{"formula": "BaPbRu2O6", "sg": "P4/mmm", "xc": "PBE", "remark": "doubtful", "mean density of states in a window of roughly ±0.2 eV centred on E_F [states/eV per atom]": 0.498, "maximum site-projected spin moment [μ_B]": 1.263}
{"formula": "NbTiS4", "sg": "P-3m1", "case": "with the lattice vectors of NbSnS4", "xc": "r2SCAN+rVV10", "mean density of states in a window of roughly ±0.2 eV centred on E_F [states/eV per atom]": 0.482}